hybrid DFT (HSE06) gives Ag<sub>6</sub>P<sub>2</sub>Te<sub>7</sub>S [Pm] a theoretical band gap E<sub>g</sub> of 0.75 eV.